{"compound": "Ba5Zn2(BO3)4F2", "space_group": "C2/c", "system": "at 300 K", "method": "r2SCAN", "median free path ℓ of the phonons that carry heat [nm]": 14, "median velocity of the phonons responsible for heat conduction [km/s]": 2.1, "τ_median of heat-conducting phonons [ps]": 6.6}
{"compound": "Rb2Pt(IO3)6", "space_group": "R-3", "system": "at 300 K", "method": "r2SCAN", "median free path ℓ of the phonons that carry heat [nm]": 16, "median velocity of the phonons responsible for heat conduction [km/s]": 1.8, "τ_median of heat-conducting phonons [ps]": 8.0}